[GGA-PBEsol] (001) TaAl surface in #141, thickness t = 10.7 Å: density of states within about 0.2 eV of the Fermi level = 0.574 states/eV per atom
[rVV10] PtNiSb4 in #10: density of states within about 0.2 eV of the Fermi level = 0.368 states/eV per atom
[HSE06 hybrid DFT] (110) Ba5Sr4Mg surface in #123, thickness t = 9.2 Å (remark: doubtful): density of states within about 0.2 eV of the Fermi level = 1.179 states/eV per atom
[HSE06 hybrid DFT] (0001) Mg4PdZn2 surface in #166, thickness t = 7.2 Å (remark: doubtful): density of states within about 0.2 eV of the Fermi level = 0.300 states/eV per atom
[HSEsol] (100) RhNi3 surface in #139, thickness t = 7.1 Å (remark: doubtful: the cells may be in different spin or electronic states, so their differences needn't come from the stated change): density of states within about 0.2 eV of the Fermi level = 0.250 states/eV per atom, spin polarisation near the Fermi level = -9.38 %, largest spin moment on one atom = 1.127 μB
[HSEsol] (11-20) AuAg4In surface in #156, thickness t = 4.4 Å (remark: doubtful): density of states within about 0.2 eV of the Fermi level = 0.298 states/eV per atom
[r2SCAN meta-GGA] (001) RuCo2Ni2 surface in #12, thickness t = 10.6 Å: density of states within about 0.2 eV of the Fermi level = 1.015 states/eV per atom, spin polarisation near the Fermi level = -43.49 %, largest spin moment on one atom = 2.125 μB
[r2SCAN meta-GGA] (110) Sc5Pt4Ga surface in #123, thickness t = 7.0 Å (remark: doubtful): density of states within about 0.2 eV of the Fermi level = 0.606 states/eV per atom
[GGA-PBEsol] La2Al2Se in #166: density of states within about 0.2 eV of the Fermi level = 0.405 states/eV per atom, shear modulus (Hill average) = 45.44 GPa, Young's modulus (Hill average) = 111.8 GPa, elastic constant C11 = 143.0 GPa, elastic constant C12 = 39.86 GPa, elastic constant C13 = 46.29 GPa
[rMS-RPBEl] YAlSi in P-62m, (10-10) surface, 6.0 Å film: density of states within about 0.2 eV of the Fermi level = 0.362 states/eV per atom
[HSE06 hybrid DFT] ScAgZn2 in #216: density of states within about 0.2 eV of the Fermi level = 0.321 states/eV per atom, mean Fermi velocity = 7.213 10⁵ m/s
[DFT-LDA] RuIrCo3, (010) slab, thickness ≈ 7 Å, indices referred to the ordered cell: density of states within about 0.2 eV of the Fermi level = 1.663 states/eV per atom, spin polarisation near the Fermi level = -11.19 %, largest spin moment on one atom = 1.266 μB